First-principles data

1. pristine Ta(110), surface Ta atom (bonded to 10 Ta, and to C of the adsorbate; level with the adsorbate-free surface's top heavy atom) beside reacted Pt(MeCp)Me3 (split into C8H13Pt (on Ta) and CH3 (on Ta)), coverage 0.81 × 10¹⁴ cm⁻²: r2SCAN ΔSCF on r2SCAN+rVV10 geometries (remark: its lab check passed, but had no case like this; other products may be lower) core-level Ta 4f7/2 binding energy (from the Fermi level, calibrated to one measured line) 21.88 eV, core-level Ta 4f7/2 binding-energy shift (relative to the substrate's own line) 0.31 eV, initial-state part of the Ta 4f7/2 shift (relative to the substrate's own line) 0.39 eV, final-state (screening) part of the Ta 4f7/2 shift (relative to the substrate's own line) -0.08 eV
2. clean c-TaN(100) with a distorted structure, surface Ta atom (bonded to 5 N, and to Cl and W of the adsorbate; 0.4 Å below the adsorbate-free surface's top heavy atom; one of 2 alike) beside intact adsorbed WCl5, coverage 0.65 × 10¹⁴ cm⁻²: r2SCAN ΔSCF on r2SCAN+rVV10 geometries (remark: its lab check passed, but had no case like this; the thin slab distorts; the surface is metastable, as it has a lower form; the slab is probably too thin, so it may be 0.4 eV off; its calibration, in a metal, may not carry over) core-level Ta 4f7/2 binding energy (from the Fermi level, calibrated to one measured line) 24.06 eV